Computed values

optB88-vdW run on Cs2LiInF6 [P-3m1] finished: shear modulus (Hill average) = 13.42 GPa, Young's modulus (Hill average) = 35.35 GPa, elastic constant C11 = 52.67 GPa, elastic constant C12 = 23.62 GPa, elastic constant C13 = 14.67 GPa
MACE-MPA-0 (machine-learned potential) run on Co3NiFe4 [Im-3m] finished: shear modulus (Hill average) = 88.10 GPa, Young's modulus (Hill average) = 230.3 GPa, elastic constant C11 = 257.0 GPa, elastic constant C12 = 170.1 GPa, elastic constant C44 = 140.9 GPa, Poisson's ratio (Hill average) = 0.307
PET-OMat-S (machine-learned potential) run on TiTa2Mo [F-43m] finished: shear modulus (Hill average) = 18.08 GPa, Young's modulus (Hill average) = 52.42 GPa, elastic constant C11 = 202.9 GPa, elastic constant C12 = 157.1 GPa, elastic constant C44 = 15.43 GPa, Poisson's ratio (Hill average) = 0.449
DFT (PBEsol) run on Sc2InGaN4 [Cmmm] finished: shear modulus (Hill average) = 127.3 GPa, Young's modulus (Hill average) = 314.1 GPa, Poisson's ratio (Hill average) = 0.233, longitudinal speed of sound in a polycrystal = 7.723 km/s, transverse speed of sound in a polycrystal = 4.556 km/s
SevenNet-0 (machine-learned potential) run on Hf4ZrTiN4 [P2/m] finished: shear modulus (Hill average) = 43.86 GPa, Young's modulus (Hill average) = 122.5 GPa, highest zone-centre vibration of the computed cell = 553.9 cm⁻¹, energy of mixing from Hf2ZrN2 and Hf2TiN2 in the R-3m structure = 13.98 meV/atom, Poisson's ratio (Hill average) = 0.396, longitudinal speed of sound in a polycrystal = 4.800 km/s
PET-MAD-S 1.6 (machine-learned potential) run on RbAlTe2 [I4/mcm] finished: shear modulus (Hill average) = 11.96 GPa, Young's modulus (Hill average) = 29.91 GPa, elastic constant C11 = 32.36 GPa, elastic constant C12 = 13.40 GPa, elastic constant C13 = 8.31 GPa, elastic constant C33 = 58.52 GPa
DFT (r2SCAN) run on calcite lutetium orthoborate finished: shear modulus (Hill average) = 70.51 GPa, Young's modulus (Hill average) = 184.5 GPa, elastic constant C11 = 300.8 GPa, elastic constant C12 = 126.7 GPa, elastic constant C13 = 113.0 GPa, elastic constant C33 = 184.2 GPa
MACE-MPA-0 (machine-learned potential) run on PtNiAgAl3 [P4mm] (remark: doubtful: it relaxed to a cell whose proportions differ from the given one's by over 8%) finished: shear modulus (Hill average) = 37.84 GPa, Young's modulus (Hill average) = 103.0 GPa, elastic constant C11 = 174.4 GPa, elastic constant C12 = 103.5 GPa, elastic constant C13 = 104.8 GPa, elastic constant C33 = 148.1 GPa
MACE-MPA-0 (machine-learned potential) run on Ir2CoAl4 [R-3m] finished: shear modulus (Hill average) = 87.83 GPa, Young's modulus (Hill average) = 226.4 GPa, elastic constant C11 = 311.1 GPa, elastic constant C12 = 124.5 GPa, elastic constant C13 = 109.2 GPa, elastic constant C33 = 303.1 GPa
DFT (PBEsol) run on Cu2HgSiSTeSe2 [Cm] finished: shear modulus (Hill average) = 25.28 GPa, Young's modulus (Hill average) = 67.48 GPa, highest zone-centre vibration of the computed cell = 449.4 cm⁻¹, energy of mixing from Cu2HgSiSSe3 and Cu2HgSiSTe3 in the Cm structure = 4.460 meV/atom, Poisson's ratio (Hill average) = 0.335, longitudinal speed of sound in a polycrystal = 4.035 km/s
SevenNet-l3i5 (machine-learned potential) run on Rh10NiPt [I4/mmm] finished: shear modulus (Hill average) = 93.09 GPa, Young's modulus (Hill average) = 250.3 GPa, highest zone-centre vibration of the computed cell = 203.4 cm⁻¹, energy of mixing from Rh5Pt and Rh5Ni in the P4/mmm structure = -21.26 meV/atom, Poisson's ratio (Hill average) = 0.344, longitudinal speed of sound in a polycrystal = 5.588 km/s
GAM run on ZrPt3B [Pm-3m] (remark: doubtful: the cell is unstable against strain in DFT) finished: shear modulus (Hill average) = 27.82 GPa, Young's modulus (Hill average) = 79.78 GPa, elastic constant C11 = 336.4 GPa, elastic constant C12 = 133.4 GPa, elastic constant C44 = 6.86 GPa, Poisson's ratio (Hill average) = 0.434